Simulation summary

Crystal & Symmetry & Case & Method & Remark & Result & experiment \\
\hline
MnRu$_{2}$Co & I4/mmm, No. 139 & on the lattice of MnFe2Co & PBEsol & doubtful & average nearest-neighbor distance 2.454 angstrom; average distance from the Ru site to its 12 nearest neighbors 2.461 angstrom & - \\
Mn$_{6}$CN$_{2}$ & P$\bar{3}$1m, No. 162 & at 10 GPa & HISS & - & calculated energy gap 0.00 eV & - \\
Au$_{3}$Cu$_{4}$Si & P4/mmm, No. 123 & at 9 GPa & TM & - & D(E) averaged from about 0.2 eV below to about 0.2 eV above E$_{F}$ 0.297 states/eV per atom & - \\
MnS (manganese(II) sulfide) & Fm$\bar{3}$m, No. 225 & - & PET-OMat-S (machine-learned potential) & not the ground state & longitudinal sound speed in the polycrystalline material 5.275 km s⁻¹; isotropic aggregate V$_{S}$ 3.318 km s⁻¹; Debye temperature from elastic constants 437.3 K & Debye temperature 318 K (diffraction, neutral-atom scattering factors, X-ray Debye-Waller factors) \\